First-principles data

r²SCAN with semicore states run on a-InGaZnO4 cooled at a rate of 270 × 10¹² K/s, In atom (bonded to 6 O at 2.13 to 2.24 Å), undefected host, quenched structure no. 4 (remark: such values missed their lab check, which had only other elements; a learned potential made the glass) finished: ¹¹⁵In quadrupolar coupling constant C_Q = -157 MHz
r²SCAN+rVV10//rev-vdW-DF2 run on SiI2 adsorbed on Si-terminated ZrSi2(021) (axes c < a < b) (remark: the same calculation in rev-vdW-DF2 missed its lab check on binding energies) finished: ΔG_ads (harmonic approximation, 200 °C, 10 Pa) = -1.45 eV, ΔG_ads (harmonic approximation, 300 °C, 10 Pa) = -1.19 eV, ΔG_ads (harmonic approximation, 400 °C, 10 Pa) = -0.92 eV
r²SCAN-D4//ωB97X-D3(BJ) run on reactant-complex minimum on the gas-phase potential energy surface for the protolysis TiI4 + CH3CH(CH3)OH → Ti(CH3CH(CH3)O)I3 + HI, spin singlet (remark: not checked against measurements) finished: H − H(separated reactants) at 298 K = -42.7 kJ mol⁻¹
r²SCAN ΔSCF on r²SCAN+rVV10 geometries run on clean CoSi2(111) with the surface stacking sequence Si/Co/Si, C atom (bonded to 3 H and Si; one of 3 alike) of intact adsorbed SiMe3(OMe), 0.91 nm⁻² coverage (remark: not checked against measurements; the hole is probably overscreened in this small cell) finished: core-level C 1s binding-energy shift (relative to C bonded to 3 H and Si in gaseous SiMe3(OMe), after adding the adsorbate-free surface's work function) = -0.16 eV, final-state (screening) part of the C 1s shift (relative to C bonded to 3 H and Si in gaseous SiMe3(OMe), after adding the adsorbate-free surface's work function) = -1.68 eV
r²SCAN+rVV10 run on Si(100)-2×1 saturated with one NH2 and one H per dimer (NH2 groups aligned on one side of the row), band of the antisymmetric N-H stretch of NH2 bonded to Si (one mode per cell) at the reacting site after the step N-H* + SiMe3(NMe2) → N-SiMe3* + HNMe2, slab model with a cell area of 1.2 nm² (remark: the product may have lower forms) finished: mean length of the bonds involved in the stretch = 1.015 Å, longitudinal interatomic force constant (Cartesian IFC) of the bond = 40.9 eV/Å²
r²SCAN run on amorphous ternary oxide containing indium and gallium in a mole ratio of 1 to 2, Ga atom (bonded to 5 O; to 4 O without the defect; 2.91 Å from the defect) at interstitial H (charge -1; as a hydroxyl; nearest metals In at 2.6 Å, In at 2.7 Å, Ga at 2.9 Å, Ga at 3.0 Å and Ga at 3.2 Å) (remark: not checked against measurements; a learned potential made the glass; metals trap two of the electrons, and in HSE06 such forms are almost never as stable as charge +1; includes a lasting rearrangement of the glass; without the cell's charged background, about 0.2 eV higher per unit of positive charge; with the core hole its sign may differ) finished: initial-state Ga 1s core-level binding energy shift relative to the Ga average in the defect-free film = -0.25 eV, defect-induced initial-state shift in the Ga 1s binding energy of the same atom = -0.17 eV
r²SCAN+rVV10 run on amorphous Si3N4 surface terminated with 4.3 NH2 and 4.3 NH per nm², etch step (*N)3Si(NH2) + HF(g) → (*N)2SiF(NH2) + *NH (HF breaking the Si-N back bond), at the Si atom initially coordinated to four N atoms at 1.72, 1.75, 1.77 and 1.77 Å, breaking the 1.77 Å bond, 1.16 nm² supercell (remark: one patch of a glass that a learned potential made; one site of one small amorphous model; the surface is metastable, as it has a lower form) finished: ΔE_ZPE of adsorption into the pre-reaction state = 0.09 eV
r²SCAN run on 4H-SiC, O_i-Ga_Si complex, 4H polytype, charge +1, Cs symmetry, atom: the defect's O, with 1 C, 1 Si and 1 Ga as neighbours finished: maximum eigenvalue of the atom's 3×3 on-site Hessian block (all other atoms frozen) = 55.0 eV/Å², self-force constant along the middle principal axis with the rest of the lattice frozen = 15.9 eV/Å², on-site force constant along the softest direction (all other atoms fixed) = 4.27 eV/Å²
binary-encounter-Bethe (BEB) theory on Hartree-Fock orbitals with an ωB97M-V threshold run on gaseous GeMe2Br2, name: dibromodimethylgermane (remark: not checked against measurements) finished: total EI cross section (100 eV) = 15.9 Å², total EI cross section (200 eV) = 12.0 Å², total EI cross section (500 eV) = 6.79 Å², total EI cross section (1000 eV) = 4.05 Å²
scalar-relativistic MP2 run on isolated system of one neutral arsenic atom and one neutral rubidium atom, lowest-energy electronic solution found, classical scattering integral over the repulsive part of the pair potential, energy as E_CM (remark: not checked against measurements) finished: diffusion cross section at 100 eV = 4.52 Å², diffusion cross section at 300 eV = 2.72 Å², diffusion cross section at 1000 eV = 1.45 Å², diffusion cross section at 3000 eV = 0.762 Å²
r²SCAN+rVV10 run on pristine Mo(110), inhibitor layer of pentanenitrile (bound by BuCN → C5H8N* + ½ H2), 1.54 nm² periodic slab model (remark: this method missed its lab check on layers' densities and losses) finished: incremental reaction energy per molecule from 0 to 0.7 molecules per nm² = -3.58 eV, incremental reaction energy per molecule from 0.7 to 1.3 molecules per nm² = -3.59 eV, incremental reaction energy per molecule from 1.3 to 2 molecules per nm² = -3.09 eV, incremental reaction energy per molecule from 2 to 2.6 molecules per nm² = -2.11 eV, incremental reaction energy per molecule from 2.6 to 3.3 molecules per nm² = -0.37 eV
rev-vdW-DF2 on r²SCAN+rVV10 geometries run on As2Se3 with an amorphous structure, reaction As-As + H2O → As-OH + H-As of one molecule with one As-As bond, at one 2.52 Å bond picked for a low transition state, with the attacked As bonded to 2 Se and 1 As, and the leaving As to 2 Se and 1 As at angles of 86° and 96° to the bond (remark: barely checked against measurements; a learned potential made the glass; other bonds change too; probably about 0.2 eV too low, to judge by coupled cluster on molecules; the highest of 2 saddles) finished: barrier height from the molecule's lowest-energy configuration adjacent to the bond = 0.70 eV